Calculations on Cs2MoNaF6 (space group Fm-3m) with PET-OMat-S (machine-learned potential) (remark: without LO-TO splitting) yield a highest phonon wavenumber at q = 0 (without LO–TO splitting) of 472 cm^-1. With PBE+D3(BJ), we obtain for PbSiP2 (space group No. 160) (at 2 GPa) (remark: doubtful: the k-mesh, or the interpolation on it, may be too coarse) a volume change of -5.283 %. With GFN1-xTB (tight binding), we obtain for Si3C (space group R3m) (at 5 GPa) (remark: doubtful: it relaxed to a cell whose proportions differ from the given one's by over 8%) a near-Fermi-level density of states (DOS, window half-width ≈ 0.2 eV) of 0.141 states/eV per atom. With HSE06, we obtain for a sheet of Bi2Se3 a computed minimum direct band gap of 1.798 eV. With PET-OMAD-S+D3(BJ) (machine-learned potential), we obtain for Bi4Te2Se (space group No. 166) (uniaxial strain ε = +0.8% along [1-100]) a strain energy per atom of 0.078 meV/atom and a stress along the uniaxial loading direction (positive for tension) of 0.058 GPa. With PBEsol, we obtain for Ni3Pd3GeSi2 (space group No. 174) an enthalpy of formation of -0.63 eV/atom. Calculations on ZnO (space group No. 216) with PBE (remark: doubtful) yield a static dielectric constant κ of 11.7. Measurements on ZnO (wurtzite, P63mc) find a static permittivity of 8.5 (298 K). Calculations on GaZn4CdOs2 (space group No. 166) (at 16 GPa) with PBE yield a lattice parameter a of 4.262 Å, a cell parameter along the c axis of 20.95 Å, a ρ of 12.46 g cm⁻³, a mean nearest-neighbour (NN) spacing of 2.576 Å, a minimum first-shell distance around Os of 2.551 Å and a maximum first-shell bond length around osmium of 3.049 Å. With AM05, we obtain for Al5LiS8 (space group No. 216) (remark: without LO-TO splitting) a highest phonon wavenumber at q = 0 (without LO–TO splitting) of 474 cm^-1. Calculations on MoNbS3Se (space group No. 156) (at 6 GPa) with LDA (remark: doubtful) yield a near-Fermi-level density of states (DOS, window half-width ≈ 0.4 eV) of 0.360 states/eV per atom. Calculations on CTiO4 (space group F-43m) with PBEsol (remark: without LO-TO splitting) yield a highest phonon wavenumber at q = 0 (without LO–TO splitting) of 1157 cm^-1. With PBE, we obtain for Mg3Cd2Zn3O8 (space group P3m1) an enthalpy of formation of -1.73 eV/atom. Calculations on TaGaTe4 (space group No. 10) with r²SCAN+D3(BJ) (remark: doubtful: it includes the strain energy of another functional's geometry) yield an enthalpy of formation of -0.24 eV/atom. Calculations on Sc2LuAlO6 (space group P-6m2) with MACE-MPA-0+D3(BJ) (machine-learned potential) yield an isotropic shear modulus μ (Hill approximation) of 67.34 GPa, a Young's modulus E in the Hill approximation of 178.2 GPa, a C11 of 258.6 GPa, a C12 of 167.3 GPa, a C13 of 107.2 GPa and a C33 of 242.7 GPa. With MACE-MPA-0 (machine-learned potential), we obtain for Ti2AlCuO6 (space group No. 146) ((0001)-plane biaxial strain: +1.2%) a strain energy per atom of 3.792 meV/atom and an avg. in-plane stress (+ = tension) of 4.926 GPa. Calculations on a freestanding sheet of GaTe with rSCAN yield a VBM depth below vacuum of 5.55 eV.